First-principles data

alpha-TiAu, arsenic substituting for titanium (As(Ti)), substitution level 1/16
functional: SevenNet-0 (machine-learned potential)
substitution energy E_sub: 0.78 eV

Mg2Sc6CO in Fm-3m, No. 225, cadmium substituting for magnesium (Cd(Mg)), substitution level 1/6
functional: MACE-MPA-0 (machine-learned potential)
substitution energy E_sub: -0.69 eV

GeBi2Te4 in R-3m, Sc substituting for Ge, 1 in 4
functional: rVV10
substitution energy E_sub: -1.98 eV

SrZrGeO5 in C2/c, No. 15, tantalum substituting for zirconium (Ta(Zr)), substitution level 1/4
functional: r2SCAN meta-GGA
substitution energy E_sub: 3.02 eV

Hg3Zn4Te7 in Cm, No. 8, aluminum substituting for zinc (Al(Zn)) (site 1 of 4), substitution level 1/12
functional: r2SCAN+SOC
remark: doubtful: it includes the strain energy of another functional's geometry
substitution energy E_sub: 0.92 eV

hexagonal MnCoGe in P63/mmc, Zn substituting for Mn, 1 in 12
functional: BLYP
remark: doubtful: it includes the strain energy of another functional's geometry
substitution energy E_sub: 0.74 eV

hexagonal zinc telluride in P63mc, No. 186, tantalum substituting for zinc (Ta(Zn)), substitution level 1/18
functional: r2SCAN meta-GGA
substitution energy E_sub: 3.52 eV

HfTi2Al4 in I4/mmm, No. 139, lead substituting for aluminum (Pb(Al)), substitution level 1/16
functional: MS2
remark: doubtful: it includes the strain energy of another functional's geometry
substitution energy E_sub: 0.98 eV

GaAlB2As4 in Amm2, Zn substituting for Ga, 1 in 4
functional: PET-OMat-S+D3(BJ) (machine-learned potential)
substitution energy E_sub: 0.26 eV

Ge5Si in P31m, No. 157, carbon substituting for silicon (C(Si)), substitution level 1/6
functional: DFT (PBEsol)
substitution energy E_sub: 1.80 eV

MgCuSi in P31m, No. 157, germanium substituting for silicon (Ge(Si)) (next to 6 Cu and 3 Mg), substitution level 1/9
functional: PET-MAD-S 1.6 (machine-learned potential)
substitution energy E_sub: -0.07 eV

YSc2InN4 in Cmmm, No. 65, germanium substituting for indium (Ge(In)), substitution level 1/6
functional: HSE06 hybrid DFT
remark: doubtful
substitution energy E_sub: 1.30 eV

chalcopyrite copper indium disulfide, iodine substituting for sulfur (I(S)), substitution level 1/16
functional: r2SCAN+SOC
substitution energy E_sub: 1.84 eV

La2YSb2 in P4/mbm, Si substituting for Sb, 1 in 16
functional: r2SCAN+SOC
remark: doubtful: it includes the strain energy of another functional's geometry
substitution energy E_sub: 1.11 eV

TiAuAl in F-43m, No. 216, zirconium substituting for titanium (Zr(Ti)), substitution level 1/8
functional: HSE06 hybrid DFT
remark: doubtful: it includes the strain energy of another functional's geometry
substitution energy E_sub: -0.39 eV

wurtzite-derived Mg2PN3, lead substituting for phosphorus (Pb(P)), substitution level 1/8
functional: PBEsol+D3(BJ)
remark: doubtful: it includes the strain energy of another functional's geometry
substitution energy E_sub: 8.12 eV